Computed values

Zn3BeAl8O16 (P-4m2) by an optimally tuned hybrid (PBE-based) -> tuned share of exact exchange at short range 35.2 %, spread of the Wannier function that it's tuned on 0.84 Å²
Ba2Ti3O8 (C2/m) by r2SCAN, harmonic -> lowest optical phonon at Γ (negative if imaginary) by r2SCAN -74 cm⁻¹, highest phonon at Γ without the LO shift by r2SCAN 692 cm⁻¹, lowest phonon among the waves that double the cell (negative if imaginary) by r2SCAN -93 cm⁻¹, most imaginary phonon (negative, or 0 if there is none) by r2SCAN -93 cm⁻¹, top of the phonon spectrum by r2SCAN 730 cm⁻¹